First-principles data

Within r2SCAN+rVV10//rev-vdW-DF2, TiCpCl3 adsorbed on Al-terminated Al3Ti(110) precovered with 17.1 Al per nm² (1.4 nm² cell) (remark: the same calculation in rev-vdW-DF2 missed its lab check on clean surfaces; may include the slab's own magnetism) is found to have an adsorption energy difference from the bare surface (positive if weaker) of 0.25 eV.

Interstitial Al in rutile GeO2 [P42/mnm] (charge +3, no free-carrier scattering, 1e20 defects/cm³, averaged over directions) was studied in r2SCAN + T-matrix and Boltzmann transport (remark: this method missed its lab check on dopants that give free carriers; the defect's scattering is probably a little low), where its drop in κ<sub>lat</sub> at T = 300 K equals 42 % and its additional thermal resistivity at 300 K equals 13 m K/kW.

Within PBEsol ΔSCF on r2SCAN+rVV10 geometries, a surface Ti atom (bonded to 5 O, and to O of the adsorbate; 0.7 Å below the adsorbate-free surface's top heavy atom) beside intact adsorbed H2O on bare anatase-phase TiO<sub>2</sub> (101) substrate (coverage 0.86 per nm²) (remark: less sure for a transition metal in a compound) is found to have a Ti 2p3/2 relative binding energy (substrate line set to zero) of 0.07 eV.

C at a vacancy of Al near Al on Ru's site in Al<sub>3</sub>Ru<sub>2</sub> [I4/mmm, no. 139] was studied in RPBE (remark: not checked against measurements), where its formation energy relative to that of interstitial C next to a vacancy of Ru equals -0.34 eV.

Within HSE, Sb on Ga's site in zinc-blende GaP [F-43m] (in its lowest form at each charge) (remark: not checked against measurements) is found to have a relaxation volume for q = +1, E<sub>F</sub> at the VBM of 15.5 Å3, a relaxation volume for q = +1, E<sub>F</sub> at the CBM of 12.3 Å3, a rate of change of the formation energy with equibiaxial tensile strain in (001), charge +1, Fermi level at the top of the valence band of -97 meV/% and a strain derivative of the defect formation energy under uniaxial tension along [110], charge state +1, Fermi level at the VBM of -47 meV/%.

Within r2SCAN ΔSCF on r2SCAN+rVV10 geometries, a surface F atom (bonded to Al; level with the adsorbate-free surface's top heavy atom; F-Al 1.65 Å; one of 2 alike) beside reacted SiMe3Cl (split into C3H9Si (on F) and Cl (on Al)) on AlN(0001) surface with three F atoms per four surface Al atoms (coverage 1.00 per nm²) (remark: its lab check passed, but had no case like this; the slab has an unscreened polarization field; the slab's own field lowers the top's lines by roughly 0.55 eV against the substrate's; other products may be lower) is found to have a F 1s binding energy (referenced to the vacuum level of the adsorbate-free surface, calibrated to one measured line) of 690.04 eV.

Within DD-r2SCAN, a technetium-for-zirconium substitution (Tc<sub>Zr</sub>) in monoclinic O<sub>2</sub>Zr (net spin 3 μB at charge 0 and 2 μB at charge -1) (remark: the host also self-traps holes; such values missed their lab check) is found to have a vertical emission energy for radiative hole capture at charge state -1 of 3.49 eV and a vertical optical ionization energy, hole to the valence band, initial charge state 0 of 5.20 eV.

the aqueous cleavage of the Si-F bond of Si(SiH3)3-F (a cluster model of silicon after a halogen's etch) by water (6 further explicit waters, in pure water, associative path) was studied in ωB97M-V/SMD//B3LYP-D4 (remark: this method missed its lab check; in ωB97M-V/SMD it lies below a neighboring minimum, so is no barrier from that side), where its free energy of TS1 (Si–O formation with H transfer) relative to the isolated reactants at 25 °C equals 52.3 kJ mol⁻¹.

Within r²SCAN, an O atom (bonded to 2 Ga and 1 Zn; 2.74 Å from the defect) at an O vacancy with one H 3.5 Å away (charge -1; as H on metal; the missing O was bonded to 2 Ga and 1 Zn; the metals nearest to the vacant site are Ga at 1.3 Å, Ga at 1.8 Å, Zn at 2.1 Å, Ga at 3.2 Å and Ga at 3.5 Å) in amorphous Ga-Zn oxide (Ga:Zn = 2:1) (remark: such values missed their lab check; a learned potential made the glass; metals trap two of the electrons) is found to have a ¹⁷O quadrupole coupling constant (C_Q) of -3.20 MHz and a η<sub>Q</sub> of 0.77.

Within HSE06+D3(BJ)//r2SCAN+rVV10, rhodium cluster (n = 6) on a bare alpha-phase MoO<sub>3</sub>(010) substrate (lowest form found, unreacted with the surface) (remark: the same calculation in r2SCAN+rVV10 missed its lab check; an atom lies within the surface) is found to have an island binding energy per atom with respect to well-separated adatoms (> 0 if bound) of 0.25 eV and an E<sub>b</sub>/n relative to isolated gas-phase atoms (positive = bound) of 3.15 eV.

The complex formed by an oxygen vacancy and a sulfur-for-oxygen substitution (V<sub>O</sub>–S<sub>O</sub>) in B4 OZn (charge 0, Cs symmetry, local vibrational mode: the 3rd highest of 3, in a phonon gap) was studied in RPBE at r2SCAN's lattice (remark: its lab check passed, but had no case like this), where its harmonic frequency equals 347 cm^-1.

Within HSE06 on r2SCAN geometries, germanium interstitial at the 90° Shockley partial in Si [Fd-3m, no. 227] (Burgers vector 1/6⟨112⟩, line along ⟨110⟩, glide plane (111), core structure: glide set, with the single-period reconstruction, one defect per 15.4 Å of line) (remark: the same calculation in r2SCAN missed its lab check; the clean core has a lower form, which was corrected for) is found to have a binding energy to the dislocation (positive = attractive) for a mid-gap Fermi level, charge state 0 at the core and +2 in the bulk of 2.02 eV, a defect–dislocation binding energy for q = 0, positive for attraction of 2.13 eV and a defect–dislocation binding energy for q = -1, positive for attraction of 2.47 eV.

Within HSE06-D3//r2SCAN+rVV10, EtOH adsorbed on amorphous Ta2O5 with 4.7 OH per nm² (coverage 0.79 per nm², intact) (remark: not checked against measurements; one small patch, and a learned potential made the glass; the surface is metastable, as it has a lower form) is found to have a binding energy to the surface (negative if bound) of -0.95 eV.

The reaction Ge-Se + CH3OH → Ge-OCH3 + H-Se of one molecule with one Ge-Se bond in non-crystalline GeSe (at one 2.41 Å bond picked for a low transition state and for a low product, with the attacked Ge bonded to 1 Se and 3 Ge, and the leaving Se to 2 Ge at an angle of 113° to the bond) was studied in r2SCAN+rVV10 (remark: a learned potential made the glass; the attacked bond doesn't fully break), where its calculated transition-state band gap at Γ equals 0.95 eV and its calculated cell bandgap at the Γ point after the reaction equals 1.01 eV.

gaseous BiMe3 (name: trimethylbismuth) was studied in binary-encounter-Bethe (BEB) theory on G0W0 levels//ωB97X-D3(BJ) (remark: not checked against measurements), where its total electron impact ionisation cross-section at 70 eV equals 15.3 Å², its total electron impact ionisation cross-section at 100 eV equals 14.4 Å², its total electron impact ionisation cross-section at 200 eV equals 10.9 Å², its total electron impact ionisation cross-section at 500 eV equals 6.13 Å² and its total electron impact ionisation cross-section at 1000 eV equals 3.65 Å².

Within RPBE//rev-vdW-DF2, atomic Cl adsorbed on Al/Ni-terminated NiAl(110) precovered with 12.8 Al per nm² (0.94 nm² cell) (remark: the same calculation in rev-vdW-DF2 missed its lab check on clean surfaces; the surface itself rearranges) is found to have a ΔE<sub>ads</sub> (negative for stable adsorption) of -3.64 eV and an adsorption energy difference from the bare surface (positive if weaker) of -0.86 eV.

Within r²SCAN, the complex formed by interstitial oxygen and a titanium-for-indium substitution (O<sub>i</sub>–Ti<sub>In</sub>) in bixbyite In<sub>2</sub>O<sub>3</sub> [Ia-3, no. 206] (charge +1, on the In site with 6 O at 2.13 to 2.23 Å) is found to have a net atomic charge from Bader analysis for one In atom 3.9 Å from the center of the defect of 1.94 e and a net atomic charge from Bader analysis for one O atom 4.0 Å from the center of the defect of -1.28 e.

Within HSE, a C dangling bond (backed by three Si, a C adatom over a second-layer C) with added F near the interface of nitrided SiO2 on the polar faces of 4H-SiC (0.4 Å into the amorphous SiO2 from interface 1, the Si face, (0001), of 4H-SiC against nitrided SiO2) (remark: one site in one model; this method missed its lab check) is found to have an a<sub>iso</sub> (29Si, atom with the most spin, q = +1) of -56.4 MHz.

Within r2SCAN on r2SCAN+rVV10 geometries, an unsupported (001) nanosheet comprising 6 cationic layers of m-Hf<sub>0.5</sub>Zr<sub>0.5</sub>O<sub>2</sub> (P21/c) (Hf and Zr in alternate planes, 2×1 cell, bare, doped with 2 La for Hf and 1 O vacancy per 53 Å² cell, dopants in the middle layers) (remark: not checked against measurements; its sign can depend on which middle layer the dopants took) is found to have a dopant-induced change in the vacuum energy difference across the slab (surface with higher E<sub>vac</sub> before doping minus the opposite surface) of -0.24 eV.

Within rev-vdW-DF2, the band of the Si-N stretch of NH2 bonded to Si (mixed with the motion of the slab's own bonds; 7 modes per cell) at the reacting site before the step N-H* + MoCl5 → N-MoCl4* + HCl on β-Si<sub>3</sub>N<sub>4</sub>(0001) with 6.0 NH<sub>2</sub>/nm² and 6.0 NH/nm² (1.5 nm² cell) is found to have an average bond length for the stretching mode of 1.741 Å.

Within PBEsol ΔSCF on r2SCAN+rVV10 geometries, an I atom (bonded to Al; accepting 2 H bonds from O; one of 3 alike) of intact adsorbed AlI3 on hydroxylated α-Al2O3(0001), with 15.3 bridging OH per nm² (coverage 0.73 per nm²) (remark: not checked against measurements) is found to have an I 3d5/2 binding energy minus that of I bonded to Al in gaseous AlI<sub>3</sub> of -3.71 eV.

Within PBEsol at r2SCAN's lattice, the complex formed by an oxygen vacancy and a silicon-for-yttrium substitution (V<sub>O</sub>–Si<sub>Y</sub>) in cubic O<sub>3</sub>Y<sub>2</sub> [Ia-3, no. 206] (charge +2, C1 symmetry) is found to have a ⟨d(Si–O)⟩ over 4 O neighbors of the defect Si of 1.698 Å.

An added Pd atom in ZrB2 [P6/mmm] (having taken the site of one B, which it pushed off) was studied in r²SCAN, where its μ(Pd) equals 0 μB, its Ω<sub>rel</sub> equals 27.7 Å3, its nearest Pd–B separation equals 2.07 Å and its nearest Pd–Zr separation equals 2.66 Å.

Within r²SCAN, amorphous Si<sub>2</sub>N<sub>2</sub>O with one added Ti atom (charge +2, mean over cells' lowest sites) (remark: this method missed its lab check; a learned potential made the glass; the guest binds to a flaw of the glass in some cells) is found to have a minimum interatomic distance to Ti of 1.84 Å.